DFT results

* Ge (No. 227), ordered substitutional alloy with Sn occupying 1/2 of the Ge sites, charge-neutral GeSn cell with F-43m symmetry, sheared on the (111) plane in the [11-2] direction, remaining stresses relaxed to zero: r2SCAN meta-GGA length of the most stretched Ge–Sn bond at 0% shear strain 2.656 Å, length of the most stretched Ge–Sn bond at 1.4% shear strain 2.659 Å, length of the most stretched Ge–Sn bond at 3.5% shear strain 2.664 Å, length of the most stretched Ge–Sn bond at 7% shear strain 2.672 Å, length of the most stretched Ge–Sn bond at 10.5% shear strain 2.680 Å, length of the most stretched Ge–Sn bond at 14% shear strain 2.688 Å